Simulation summary

LAK on r2SCAN geometries gives an In atom (neighbours O at 2.08, 2.08, 2.09 and 2.15 Å; nearest metal Zn at 3.27 Å; 1.75 Å from the defect) at an O vacancy (charge +2; the missing O was bonded to 4 In; nearest metals In at 1.7 Å, In at 2.5 Å, In at 2.7 Å, In at 2.7 Å and Zn at 3.5 Å) in amorphous In-Zn mixed oxide with a molar In-to-Zn ratio of 1:1 (remark: such values missed their lab check, which had only other elements; a learned potential made the glass; the structure isn't a minimum in HSE06) a ¹¹⁵In quadrupolar coupling constant C_Q of 201 MHz and an electric field gradient asymmetry parameter of 0.57.
RPBE ΔSCF on r2SCAN+rVV10 geometries gives a Cl atom (bonded to Si) of intact adsorbed SiMe2Cl2 on clean NiSi(010) slab (Miller indices referred to the Pnma cell with b shortest) (0.89 nm⁻² coverage) (remark: its lab check passed, but had no case like this; the thin slab distorts; the surface is metastable, as it has a lower form; at best metastable, as a reacted form is lower) a Cl 2p3/2 binding energy (referenced to the Fermi level, calibrated to one measured line) of 200.38 eV.